Simulation summary

With r2SCAN+rVV10, we obtain for V_O[0] (4-fold site) in Nb2 O6 Sr1 Ta2 (P4/mmm) (pure-element reservoirs, 33-atom supercell) an E_f of 6.70 eV.

Calculations on V_N[0] in Be2 Mg1 N2 (P-3m1) (pure-element reservoirs, 45-atom supercell) with PBEsol+D3(BJ) (remark: doubtful: it includes the strain energy of another functional's geometry) yield an E_f of 6.40 eV.

Calculations on S_Se (3-fold site) in La1 Se8 Zr4 (R-3m) (substitution level 1/16) with hybrid DFT (HSE06) yield an energy of substitution of -0.30 eV.

Calculations on Cl6 Pb2 Pd1 (P21/c) with GW (G₀W₀@PBE) yield a theoretical maximum gap around the Fermi energy of 2.969 eV and a theoretical energy separation between the highest filled and lowest empty states of 2.969 eV.

With rSCAN, we obtain for Y2Ag2Te3S (Cm) an average volume per atom of 27.7 Å³/atom.

With SCAN+rVV10, we obtain for ZrRhNiIn (F-43m) a density of states N(E) averaged over approximately EF ± 0.4 eV of 0.740 states/eV per atom.

Calculations on Ba3Pd3GaSi2Ge6 (Fmm2) with DFT-PBEsol yield a formation energy from the elements of -0.61 eV/atom.

With hybrid DFT (HSE06), we obtain for AuCu3-type YPd3(111) (4.7 Å thick film) a theoretical energy gap of 0.00 eV. Measurements on bulk YPd3 (Pm-3m) find a band gap of 0 eV (a metal, no gap).

Calculations on Al_Se (site 2 of 3) in ZrSe3 (zirconium triselenide) (P21/m) (substitution level 1/24) with DFT (r2SCAN) yield a theoretical energy separation between the highest filled and lowest empty states of 0.000 eV.

With DFT (r2SCAN), we obtain for Pd substituting for Ir in Ti2Ir2Au (P4/mbm) (1 in 12) a density of states N(E) averaged over approximately EF ± 0.4 eV of 0.571 states/eV per atom.

With hybrid DFT (HSE06), we obtain for a (110) slab of MnGa2O4 (manganese gallate) (C2/m) (11.5 Å thick film) (remark: not the ground state) an average distance from each atom to its closest neighbor of 1.885 angstrom, a film thickness measured between the outermost atomic centers of 10.30 angstrom and a separation of the closest pair of atoms of 1.789 angstrom.

Calculations on a sheet of Ga3 S1 Se1 Te1 with r2SCAN+D4 (remark: doubtful) yield an IP of 5.43 eV.

Calculations on Hf4 N2 O3 (C2/m) with MACE-MPA-0 (machine-learned potential) yield a bulk elastic modulus of 116 GPa.

Calculations on a sheet of LaH2Cl (R-3m) (1 layer) with r2SCAN+D4 yield a CBM depth below vacuum of 3.85 eV.

Calculations on H_i[0] in At1 N1 Th1 (P4/nmm) (24 atoms per supercell) with r2SCAN+D3(BJ) yield a total spin moment per cell of 1 μ_B.

Calculations on C2 Hf4 Si1 (Cmcm) with DFT (r2SCAN) yield a Debye characteristic temperature from elastic data of 416.9 K.